Compound, Space group, Theory, Shear modulus [GPa], Young's modulus [GPa]
Co5Fe, No. 65, DFT-r2SCAN, 78, 208